Simulation summary

## AlN(101̄0) with adsorbed NH₂ (one per top Al) and H (one per top N), reaction N-H* + AlBr3 → N-AlBr2* + HBr (first ligand exchange), slab model with a 0.93 nm² lateral cell
ωB97M-V//r2SCAN+rVV10 results
remark: r2SCAN+rVV10 missed its lab check on barriers
activation barrier from the adsorbed state: 0.59 eV
transition state energy with respect to the isolated reactants: -1.85 eV
backward barrier from the adsorbed products: 0.64 eV
overall reaction barrier, maximum energy rise from any state to a subsequent state, including product desorption: 1.36 eV